RPBE + Boltzmann transport run on NbAu2 (P6/mmm) (remark: the same calculation in r2SCAN missed its lab check; the lattice has imaginary phonons at 295 K in one or more functionals) finished: EMFP at 295 K, ∥ a (ρλ product / phonon-limited resistivity) = 9.77 nm, electron mean free path λ along c at 295 K, from the ρλ product and the phonon-limited resistivity = 6.02 nm, current-weighted electron mean free path along the a axis at 295 K = 10.4 nm, current-weighted electron mean free path along the c axis at 295 K = 7.40 nm